Calculated properties

the reaction AlH2(Me-amd)* → AlH(Me-amd)* + H* on Ru(0001) (Me-amd: N,N'-dimethylacetamidinate) was studied in r2SCAN+rVV10//rev-vdW-DF2 (remark: this method puts whole depositions too far uphill), where its energy of reaction with all species adsorbed separately equals -0.10 eV. Within r2SCAN+rVV10//rev-vdW-DF2, the step from cyclo[C(CC)CHCH(O)CHCHCH]* and O* (initial state) to cyclo[C(CC)CCH(O)CHCHCH]* and OH* (final state) on the Mo(111) facet (remark: not checked against measurements) is found to have an energy of reaction with all species adsorbed separately of 0.26 eV.